DFT results

Calculations on Zr4BN3 (space group Pm-3m) with r²SCAN yield a minimum over directions of the r2SCAN phonon-limited resistivity ρ at 300 K of 23.18 μΩ-cm. Calculations on Bi2CuZr6 (space group P-62m) with r²SCAN yield a minimum over directions of the r2SCAN phonon-limited resistivity ρ at 300 K of 28.19 μΩ-cm, a r2SCAN electrical resistivity anisotropy ratio (max/min) of 4.95, a phonon contribution to the resistivity at 77 K (Ziman formula, r2SCAN meta-GGA) of 10.10 μΩ-cm, a phonon-limited TCR at 300 K of 0.357 % per K, an electron transport lifetime τtr at 300 K (Drude model, r2SCAN) of 10.5 fs and an intraband plasma energy at the r2SCAN level of 2.78 eV. With r²SCAN, we obtain for alpha-Mg a minimum over directions of the r2SCAN phonon-limited resistivity ρ at 300 K of 3.72 μΩ-cm, a r2SCAN electrical resistivity anisotropy ratio (max/min) of 1.19, a phonon contribution to the resistivity at 77 K (Ziman formula, r2SCAN meta-GGA) of 0.52 μΩ-cm, a temperature coefficient of the phonon-limited resistivity at 300 K in r2SCAN of 0.376 % per K, an electron transport lifetime τtr at 300 K (Drude model, r2SCAN) of 21.6 fs and an intraband plasma energy at the r2SCAN level of 7.38 eV. Calculations on Ta3B4 (space group Immm) with r²SCAN yield a minimum over directions of the r2SCAN phonon-limited resistivity ρ at 300 K of 7.84 μΩ-cm, a r2SCAN electrical resistivity anisotropy ratio (max/min) of 1.45, a phonon contribution to the resistivity at 77 K (Ziman formula, r2SCAN meta-GGA) of 1.01 μΩ-cm, a temperature coefficient of the phonon-limited resistivity at 300 K in r2SCAN of 0.442 % per K, an electron transport lifetime τtr at 300 K (Drude model, r2SCAN) of 13.6 fs and an intraband plasma energy at the r2SCAN level of 6.11 eV. Calculations on SnNiSc (space group Pnma) with r²SCAN yield a minimum over directions of the r2SCAN phonon-limited resistivity ρ at 300 K of 23.08 μΩ-cm and an electron–phonon resistivity ρe-ph at 300 K times mass density of 218.6 μΩ cm g/cm³. With r²SCAN, we obtain for Tl2Ca2N (space group P-3m1) a minimum over directions of the r2SCAN phonon-limited resistivity ρ at 300 K of 51.68 μΩ-cm. Calculations on NiCaGe2 (space group Cmcm) with r²SCAN yield a minimum over directions of the r2SCAN phonon-limited resistivity ρ at 300 K of 16.18 μΩ-cm, a r2SCAN electrical resistivity anisotropy ratio (max/min) of 2.08, a phonon contribution to the resistivity at 77 K (Ziman formula, r2SCAN meta-GGA) of 3.79 μΩ-cm, a temperature coefficient of the phonon-limited resistivity at 300 K in r2SCAN of 0.356 % per K, an electron transport lifetime τtr at 300 K (Drude model, r2SCAN) of 9.4 fs and an intraband plasma energy at the r2SCAN level of 4.88 eV. Calculations on Sc4SiTe3 (space group R-3m) with r²SCAN yield a minimum over directions of the r2SCAN phonon-limited resistivity ρ at 300 K of 46.15 μΩ-cm, a r2SCAN electrical resistivity anisotropy ratio (max/min) of 1.51, a phonon contribution to the resistivity at 77 K (Ziman formula, r2SCAN meta-GGA) of 9.44 μΩ-cm, a temperature coefficient of the phonon-limited resistivity at 300 K in r2SCAN of 0.354 % per K, a τ_Drude(300 K) of 9.0 fs and an intraband plasma energy at the r2SCAN level of 3.23 eV. With r²SCAN, we obtain for CuNi3Er3 (space group Cmcm) a minimum over directions of the r2SCAN phonon-limited resistivity ρ at 300 K of 23.44 μΩ-cm. Calculations on GaZnLi4 (space group Cmcm) with r²SCAN yield a minimum over directions of the r2SCAN phonon-limited resistivity ρ at 300 K of 18.68 μΩ-cm. With r²SCAN, we obtain for CrB-type WB a minimum over directions of the r2SCAN phonon-limited resistivity ρ at 300 K of 11.26 μΩ-cm, a r2SCAN electrical resistivity anisotropy ratio (max/min) of 1.47, a phonon contribution to the resistivity at 77 K (Ziman formula, r2SCAN meta-GGA) of 1.69 μΩ-cm, a temperature coefficient of the phonon-limited resistivity at 300 K in r2SCAN of 0.403 % per K, an electron transport lifetime τtr at 300 K (Drude model, r2SCAN) of 6.8 fs and an intraband plasma energy at the r2SCAN level of 7.45 eV. Calculations on Al4Hf3C6 (space group R-3m) with r²SCAN yield a minimum over directions of the r2SCAN phonon-limited resistivity ρ at 300 K of 23.74 μΩ-cm.